Calculated properties

formula  symmetry  case  functional  remark  migration barrier at a hydrostatic volume change of -1.5% [eV]  migration barrier at a hydrostatic volume change of +1.5% [eV]  migration barrier at -2% biaxial strain in the (001) plane in the most favourable orientation [eV]  migration barrier at +2% biaxial strain in the (001) plane in the most favourable orientation [eV]  migration barrier at -1% strain under uniaxial stress along [110] in the most favourable orientation [eV]  migration barrier at +1% strain under uniaxial stress along [110] in the most favourable orientation [eV]
zinc-blende GaSb  F4̄3m, no. 216  Na hopping between interstitial positions, path: the lowest for long-range travel, charge +1  r2SCAN  not checked against measurements  0.962  0.900  0.974  0.879  0.920  0.898